Computed values

formula & space group & case & functional & remark & result \\
\hline
wurtzite-structured Al0.75Y0.25N(0001) thin film with zirconium (0001) top and bottom electrodes shorted together & - & single-domain film of 8 cation layers, zigzag-chain ordering of the minority cation, hcp Zr coherently strained to the film & r2SCAN+rVV10 & not checked against measurements & min. principal electrode strain for lattice matching to the film (tensile > 0) -0.6 %; algebraically larger principal strain of the electrode made commensurate with the film (compression negative) 3.3 % \\
adsorbed SiH4 + adsorbed Cl → adsorbed SiH3 + adsorbed HCl on Si-terminated Mo5Si3(110) & - & - & harmonic transition-state theory on RPBE//rev-vdW-DF2 & only an estimate, as no saddle converged & log10 of the forward rate constant in s⁻¹ at 200 °C, per site at unit coverages -8.2; log10 of the forward rate constant in s⁻¹ at 300 °C, per site at unit coverages -4.5; log10 of the forward rate constant in s⁻¹ at 400 °C, per site at unit coverages -1.8; log10 of the reverse reaction rate per site in s⁻¹ at unit coverages and 300 °C 1.4 \\
perovskite CaTiO3 with 2 Nd substituting for Ca and 1 Ca vacancy per 8 formula units & - & energetically lowest arrangement found, zero-stress geometry, Pmm2, pseudocubic a ≤ b ≤ c (a shortest, c longest) & r2SCAN+rVV10 & not checked against measurements; the perovskite cell's tilts and polarity may come from its cation order & mean octahedron–anion–octahedron bond angle 155.3 degrees \\
a-InZnO (In:Zn = 1:2) & - & O atom (neighbours Zn at 1.91 Å (which has 4 O), In at 2.09 Å (6 O), In at 2.10 Å (6 O)), pristine, quenched model 5 & r2SCAN ΔSCF & not checked against measurements; a learned potential made the glass & ΔE_B(O 1s) with respect to the pristine-film O average -0.36 eV \\
Mo & Im-3m & ordered alloy with Ag on 1 of 16 Mo sites, neutral Mo15Ag cell of symmetry Pm-3m, in tension along [100], other stresses relaxed & DFT (PBEsol) & - & true stress at 12.5% elongation 21.6 GPa; true stress at 15% elongation 20.0 GPa \\
unmodified tantalum (110) & - & ordered monolayer of the phosphonic acid C6H7O3P (R-PO(OH)2 → RPO3* + H2, R = phenyl), packing density 3.72 molecules/nm², 2 per supercell & rev-vdW-DF2 & this kind of calculation missed its lab check; such tilts were far too large & mean θ_tilt (tail axis to surface normal) 17 degrees \\
ReF6 + AlI3 → ReF5I + AlFI2 (gas-phase ligand exchange) & - & - & ωB97X-D3(BJ) & - & 298 K reaction entropy at 1 bar 17.1 J/(mol K); ZPE contribution to the enthalpy of reaction 2.0 kJ/mol \\
heavily doped Si (Fd-3m) with Mn substituting for 1.56% of the host atoms (7.7×10²⁰ cm⁻³) & - & periodic impurity array (q = 0), undoped r2SCAN latt. params., site sym. -43m, w/o SOC & TASK on r2SCAN geometries & not checked against measurements; its carriers are neither clearly free nor bound; the valence band edge is ill-defined & centroid of the minority-spin Mn d resonance in the conduction band, measured from the valence band maximum 2.13 eV; bottom of the Mn d level in the conduction band in the minority-spin channel, referenced to the valence band maximum 1.54 eV; E_top of the minority-spin Mn d conduction-band level − E_VBM 2.76 eV; electron occupancy of the spin-down (minority) Mn d level in the conduction band 0.0 %; Mn-projected weight of the minority-spin Mn d level within the conduction band 45 % \\
amorphous In-Ga-Zn-O (In:Ga:Zn = 1:3:6) & - & 11 O atoms (those within 4 Å of the defect) at an O vacancy (charge 0; the missing O was bonded to 4 Zn; nearest metals Zn at 1.6 Å, Zn at 1.8 Å, Zn at 1.9 Å, Zn at 2.6 Å and Ga at 3.5 Å) & r2SCAN meta-GGA & not checked against measurements; a learned potential made the glass & mean initial-state chemical shift in O 1s binding energy with respect to the same sites in the defect-free host 0.02 eV \\
amorphous In-Ga-Zn oxide (In:Ga:Zn = 1:2:1) & - & Ga atom (bonded to 4 O at 1.84 to 1.91 Å) (the higher in coupling of 2 such), defect-free, quenched sample 6 & r2SCAN with semicore states & such values missed their lab check; a learned potential made the glass & nuclear quadrupole coupling constant C_Q of ⁷¹Ga 35.8 MHz \\
sixfold-coordinated site on the α-AlF3 (01-12) surface & - & reaction Al(hfac)2* + F* + Hhfac(g) → Al(hfac)3* + HF(g) at a top Al atom (originally bonded to 6 F), surface area of 1.92 nm² per cell & r2SCAN+rVV10 & not checked against measurements; a state may be metastable & reaction energy of the ligand's uptake 1.50 eV \\
ZnF2(110) slab with one more ZnF2 unit & - & ligand transfer F* + SiCl4 → Cl* + SiFCl3, which hands Cl to the added Zn atom (originally bonded to 5 F), surface area of 1.65 nm² per cell & rev-vdW-DF2//r2SCAN+rVV10 & not checked against measurements; the product has a lower form & reaction energy from the separated reactants to the separated products -0.70 eV; desorption energy (E_des) of the gas-phase product 0.59 eV \\
Ge(100)-(2×1), with one F on each dimer atom & - & etch step (*Ge)2(*GeF)GeF + H2O(g) → (*Ge)2(*GeF)Ge(OH) + HF(g) (H2O replacing F), 1.28 nm² cell & transition-state theory on HSE06-D3(BJ)//r2SCAN+rVV10 with a CCSD(T) cluster correction & r2SCAN+rVV10 missed its lab check on barriers & log10 of the forward rate per vacant site (s⁻¹) from the gas at a reactant partial pressure of 1 Torr and 25 °C -3.0; log10 of the forward rate per vacant site (s⁻¹) from the gas at a reactant partial pressure of 1 Torr and 250 °C -1.0; log10 of the forward rate per vacant site (s⁻¹) from the gas at a reactant partial pressure of 1 Torr and 600 °C 0.2; base-10 logarithm of the first-order rate constant in s⁻¹ for reaction of the adsorbed reactant at 25 °C -2.5; base-10 logarithm of the first-order rate constant in s⁻¹ for reaction of the adsorbed reactant at 250 °C 3.6; base-10 logarithm of the first-order rate constant in s⁻¹ for reaction of the adsorbed reactant at 600 °C 6.8 \\
hydroxylated hexagonal La2O3(0001) with 10.0 × 10¹⁴ OH per cm² & - & band of the O-H stretch of OH bonded to three La (the lower in wavenumber of 2 such; one mode per cell) at the reacting site before the step O-H* + MoO2Cl2 → O-MoO2Cl* + HCl, in-plane cell area of 1.2 nm² & rev-vdW-DF2 & one of several forms of this termination & mean internuclear distance r of the bonds taking part in the stretch 0.975 Å \\
net reaction W(CO)6(gas) + 6 H2O(gas) → W(solid) + 6 CO2(gas) + 6 H2(gas) & - & - & ωB97M-V with measured sublimation enthalpies & this method missed its lab check & enthalpy of reaction at 298 K -0.19 eV \\
Cu replacing Si at the (114)[1-10] STGB in C11b MoSi2 & - & 1 solute atom per 0.81 nm² & RPBE & not checked against measurements; the fracture surfaces are metastable & change in Griffith work of interfacial separation per solute atom (Rice-Wang, negative if embrittling), solute at the energetically preferred site on either fracture surface 0.45 eV \\
reaction Si2H6* → SiH3SiH2* + H* on Si-terminated PtSi(011) (axes b < a < c) precovered with 3.8 CH3 per nm² & - & in-plane cell area 1.58 nm² & harmonic transition-state theory on RPBE//rev-vdW-DF2 & any barrier to entering the layer is left out & decadic logarithm of the reactive sticking coefficient at 300 °C in the absence of blocking by the layer -8.4 \\
reaction Ru(CH2CHCHCH2)(PhEt)* → Ru(CH2CHCCH2)(PhEt)* + H* on Ru(10-15) precovered with 11.8 H per nm² & - & 1.69 nm² cell, PhEt: ethylbenzene & harmonic transition-state theory on optB88-vdW//rev-vdW-DF2 & the same calculation in rev-vdW-DF2 missed its lab check on clean surfaces' barriers; may be too fast, as any rise to the separated fragments isn't counted & decadic logarithm of the reactive sticking coefficient at 300 °C in the absence of blocking by the layer 0.0 \\
an extra Y atom in amorphous NbN & - & relaxed from the largest voids, mean over sites & r2SCAN meta-GGA & this method missed its lab check; a learned potential made the glass; the glass settled further at some sites; other atoms move most in some hops; single hops understate the barrier to diffusion & smallest single-jump activation barrier 2.94 eV; E_sol at the saddle point of the easiest hop, referenced to bulk Y 1.74 eV \\
niobium monophosphide & I41md, tetragonal & NbAs-type, uniaxial tension along [001], other stress components relaxed & r2SCAN meta-GGA & - & ε_trans along [100] at ε_axial = +15% -3.4 %; ε_trans along [100] at ε_axial = +17.5% -3.9 %; ε_trans along [100] at ε_axial = +20% -4.3 %; ε_trans along [100] at ε_axial = +22.5% -4.7 %; ε_trans along [100] at ε_axial = +25% -5.1 %; ε_trans along [100] at ε_axial = +27.5% -5.5 % \\
monoclinic zirconium(IV) oxide & P21/c, monoclinic & tantalum–oxygen defect pair (Ta_Zr–O_i), charge state -1 & r2SCAN meta-GGA & - & Bader effective charge of an individual O atom at a distance of 1.0 Å from the defect center -1.23 e; Bader effective charge of an individual O atom at a distance of 1.9 Å from the defect center -1.23 e; Bader effective charge of an individual O atom at a distance of 2.0 Å from the defect center -1.25 e; Bader effective charge of an individual O atom at a distance of 2.1 Å from the defect center -1.33 e; Bader effective charge of an individual O atom at a distance of 2.4 Å from the defect center -1.34 e; Bader effective charge of an individual O atom at a distance of 2.5 Å from the defect center -1.25 e \\
interstitial O in a stack of amorphous HfO2 and amorphous SiO2 between TiN(001) electrodes with 1.7 more O per nm² & - & 9.4 Å from the electrode's outer plane at interface 1 (with the amorphous HfO2) and 2.8 Å from the boundary between the oxides, in the amorphous HfO2, 8.6×10¹³ per cm² & HSE06 hybrid DFT & one site in one model; includes another atom's leaving its site; the charge is unsure & charge state at the electrode Fermi level -2 e \\
amorphous In-Ga-Zn-O (In:Ga:Zn = 2:1:3) & - & In atom (bonded to 6 O at 2.15 to 2.30 Å), pristine, quenched model 4 & LAK on r2SCAN geometries & such values missed their lab check, which had only other elements; a learned potential made the glass & nuclear quadrupole interaction constant C_Q(¹¹⁵In) 158 MHz \\
InAl3P4 & P-43m & Ta on In's site, an ordered alloy & DD-RSH-CAM & spin-orbit coupling matters here, and is left out; less sure for a partly filled d or f shell & (2+/+) CTL above the VBM 0.70 eV; (2+/+) CTL below the CBM 1.85 eV; (+/0) CTL above the VBM 1.30 eV; donor ionization energy (+/0) 1.25 eV \\
3C-SiC (space group F-43m) doped with 3.0×10²¹ cm⁻³ In occupying 6.25% of the C sites & - & without spin-orbit coupling, periodic arrangement of neutral dopant atoms, undoped bulk r2SCAN cell dimensions & LAK on r2SCAN geometries & not checked against measurements; the valence band edge is ill-defined & theoretical mean energy of the second-lowest majority-spin in-gap impurity band relative to the VBM 1.44 eV; theoretical lowest energy of the second-lowest majority-spin impurity band in the forbidden gap, measured from the valence-band maximum 1.02 eV; theoretical top edge of the second-lowest spin-majority impurity band in the band gap relative to the valence band maximum 1.83 eV; filling of the second-lowest majority-spin dopant-induced band in the gap 99 %; In site projection of the second-lowest spin-majority in-gap defect band 32 %; fraction of the second-lowest majority-spin in-gap impurity band localized on the neighbors of In 24 % \\
β-trisilicon tetranitride & P63/m, hexagonal & magnesium–titanium defect pair (MgSi–TiSi), charge -1, C1 symmetry, local vibrational mode: the 4th highest of 4, mostly of atoms other than the defect's Mg, in a phonon gap & r2SCAN meta-GGA & may lie within the host's longitudinal optical band & fraction of the mode's kinetic energy on one N atom 2.00 Å from the defect Mg atom 0.60; fraction of the mode's kinetic energy on a nearby Si atom (larger contribution of 2 such atoms) 0.10; fractional contribution of a nearby silicon atom to the kinetic energy of the mode (lesser of 2 such contributions) 0.10; KE(defect Mg)/KE(mode) 0.05 \\
fluorinated (111)-oriented bixbyite In2O3 surface with 3.4 μ-F per nm² & - & C atom (in C5HF6O2; bonded to O and 2 C; one of 2 alike) of reacted hexafluoroacetylacetone (enol) (split into C5HF6O2 (on In) and H (on O)), adsorbed at a surface density of 0.56 × 10¹⁴ per cm² & HSE06 ΔSCF on r2SCAN+rVV10 geometries & its lab check passed, but had no case like this; other products may be lower; less sure, as electrons probably drifted into a level that the hole pulls down & binding energy E_b of the carbon 1s level with respect to the vacuum level of the surface without adsorbates (calibrated to one measured line) 293.32 eV \\
O3 adsorbed on bare tetragonal SrTiO3(001) with SrO termination & - & coverage 0.83 per nm², reacted: split into O (on O and Sr) and O2 (on Sr), 1 O-O bond opened & r2SCAN+rVV10 & the real surface's reconstruction is left out; other products may be lower & reactive chemisorption energy, gas-phase reference (negative = exothermic) -2.04 eV \\
2H-aluminium nitride & - & zinc replacing aluminum (ZnAl), charge 0, spin 1/2, about C3v symmetry, nucleus: Al with 4 N at 1.89 to 1.90 Å, 2.89 Å from the atom with the most spin & HSE06 hybrid DFT & the isotropic part lacks core polarization & ²⁷Al isotropic hyperfine coupling constant 6.52 MHz; ²⁷Al dipolar hyperfine coupling b (A_∥ = a_iso + 2b) 0.40 MHz \\
single W adatom on bare Ti-terminated TiN(111) & - & - & rev-vdW-DF2 & the same calculation in r2SCAN+rVV10 missed its lab check on barriers; the program warned about an electronic state & adatom migration barrier for hopping in the most favourable direction 0.233 eV \\
α-quartz silicon(IV) oxide & P3221, trigonal & carbon–germanium defect pair (CSi–GeSi), charge-state-specific ground-state geometry & DD-r2SCAN & the supercell may bias an open shell's anisotropy; not checked against measurements & strain derivative of the defect formation energy, dE_f/dε, for biaxial tension in the (001) plane, q = +1, E_F at the VBM 66 meV/%; strain sensitivity of the defect formation energy under [100] uniaxial tensile stress, signed minimum over orientations (q = +1, Fermi level at VBM) 2 meV/%; maximum strain derivative of the defect formation energy over orientations, uniaxial tension along [100], charge state +1, Fermi level at the VBM 73 meV/% \\
baddeleyite-type hafnium(IV) oxide & - & lanthanum–zirconium defect pair (LaHf–ZrHf), charge +2, spin 3/2, about C1 symmetry, nucleus: Zr with 7 O at 2.05 to 2.19 Å, part of the defect, 7.86 Å from the atom with the most spin & PBEsol on HSE06 geometries & the isotropic part lacks core polarization & ⁹¹Zr dipolar hyperfine term T (A∥ = a_iso + 2T) -0.12 MHz \\